According to mBEEF, LaTeO (space group Cmce, orthorhombic) (+1.5% (001) biaxial strain) has a density of electronic states g(E) within roughly 0.4 eV on either side of the Fermi level of 0.183 states/eV per atom. According to HSEsol+SOC, the barium nickel silver silicide Ba2NiAg3Si2 (space group P3m1, trigonal) has a density of electronic states g(E) within roughly 0.2 eV on either side of the Fermi level of 0.315 states/eV per atom. At the PET-MAD-S 1.6 (machine-learned potential) level, the molybdenum niobium aluminum nitride Mo3NbAl2N2 (space group P3m1, trigonal) shows a modulus of rigidity (Hill average) of 108.7 GPa, a VRH Young's modulus of 273.1 GPa, an elastic stiffness constant C11 of 297.3 GPa, an elastic stiffness constant C12 of 118.7 GPa, an elastic stiffness constant C13 of 113.1 GPa and an elastic stiffness constant C33 of 408.6 GPa. At the HSE06+D3 level, In5Ga3Te4Se4 (space group P3m1, trigonal) (-0.5% (0001) biaxial strain) shows a strain perpendicular to the (0001) plane of 1.183 %.